DFT results

monoclinic Ti-Au compound TiAu4 (C2/m), Sb-on-Au substitution, 1 in 24 | r²SCAN+SOC | density of states within about 0.4 eV of the Fermi level: 0.626 states/eV per atom
cubic Ti-Pd-In compound Ti6PdIn (Pm-3) | DFT (PBEsol) | density of states within about 0.4 eV of the Fermi level: 1.273 states/eV per atom
monoclinic La6NO5 (C2/m) | r²SCAN+rVV10 | density of states within about 0.4 eV of the Fermi level: 0.411 states/eV per atom
trigonal Hf2NbS3Te3 (P3m1), neutral Te vacancy (site 3 of 3), 36-atom cell | DFT-LDA | density of states within about 0.4 eV of the Fermi level: 0.512 states/eV per atom
monoclinic iron palladium antimonide FePdSb4 (P21/c) | DFT (PBEsol) | density of states within about 0.4 eV of the Fermi level: 0.662 states/eV per atom | shear modulus (Hill average): 34.88 GPa | Young's modulus (Hill average): 94.12 GPa | Poisson's ratio (Hill average): 0.349 | longitudinal speed of sound in a polycrystal: 4.210 km/s | transverse speed of sound in a polycrystal: 2.028 km/s
tetragonal Ca3Cu2O4Br2 (I4/mmm) | rVV10 | density of states within about 0.4 eV of the Fermi level: 0.155 states/eV per atom
tetragonal Nb-Zn-Ga compound NbZn2Ga (P4/mmm), Ge-on-Ga substitution, 1 in 8 | MS0 | density of states within about 0.4 eV of the Fermi level: 0.219 states/eV per atom
FeCo3 (P4/nmm), neutral Fe vacancy, 32-atom cell | DFT (PBEsol) | density of states within about 0.4 eV of the Fermi level: 1.089 states/eV per atom | spin polarisation near the Fermi level: -64.37 % | net spin moment of the cell: 59.2 μB | largest spin moment on one atom: 2.699 μB
hexagonal Rh6In3B2Sn2 (P-62m), neutral In vacancy, 26-atom cell | r2SCAN meta-GGA | density of states within about 0.4 eV of the Fermi level: 0.387 states/eV per atom
monoclinic Cr-Mn-Ru compound CrMnRu2 (C2/m) | DFT-LDA | density of states within about 0.4 eV of the Fermi level: 1.372 states/eV per atom | spin polarisation near the Fermi level: 39.73 % | largest spin moment on one atom: 2.779 μB
hexagonal Ca-Hf-Ir compound Ca2HfIr3 (P63/mmc) | r²SCAN-L | density of states within about 0.4 eV of the Fermi level: 0.636 states/eV per atom
tetragonal cobalt palladium silicide CoPdSi (P4/nmm), Ge-on-Si substitution, 1 in 8 | r2SCAN meta-GGA | density of states within about 0.4 eV of the Fermi level: 0.814 states/eV per atom
hexagonal Y3Sc3RhPbSi (P-6) | r2SCAN meta-GGA (remark: doubtful: the average over energy may be far from the value at the Fermi level itself, and can even change the other way) | density of states within about 0.4 eV of the Fermi level: 1.004 states/eV per atom
tetragonal Mo-Ru-Ni compound Mo2RuNi (P4/mmm), Cu-on-Ni substitution, 1 in 8 | HSE06 hybrid DFT | density of states within about 0.4 eV of the Fermi level: 0.466 states/eV per atom
tetragonal Ni-Pt-Pd-Tl compound Ni3PtPd8Tl4 (I4/mmm) | r2SCAN meta-GGA | density of states within about 0.4 eV of the Fermi level: 0.684 states/eV per atom | spin polarisation near the Fermi level: -51.65 % | largest spin moment on one atom: 0.815 μB | energy of mixing from PtPd2Tl and NiPd2Tl in the P4/mmm structure: -4.059 meV/atom
hexagonal yttrium aluminum telluride Y6AlTe2 (P-62m) | DFT (PBEsol) | density of states within about 0.4 eV of the Fermi level: 1.313 states/eV per atom